First-principles data

When AlIn3S6 (R3) is calculated with revPBE (remark: doubtful: it includes the strain energy of another functional's geometry), the mixing energy relative to Al2S3 and In2S3 in the R-3c structure is 15.95 meV/atom.